First-principles data

monoclinic Sc₆GaTe₅ in #12 | r2SCAN+rVV10 | λ at the reflectance dip 480 nm | reflectance at the dip 29 %
CrMnRuGe in F-43m | r²SCAN | λ at the reflectance dip 460 nm | reflectance at the dip 44 %
orthorhombic Mg₃Pd in #59 | r²SCAN | λ at the reflectance dip 400 nm | reflectance at the dip 58 %
trigonal Ta₂CTeS in #156 | r2SCAN+rVV10 | λ at the reflectance dip 460 nm | reflectance at the dip 32 %